First-principles data

Within r2SCAN+rVV10, SiMe2(NMe2)2 adsorbed on TiN(111), with a full layer of NH in the places of the next N (coverage 1.08 per nm², intact) (remark: an idealized termination) is found to have a closest nonbonded H···H contact between adsorbate and surface of 2.02 Å and a largest change in Si-N bond length on adsorption of 0.014 Å.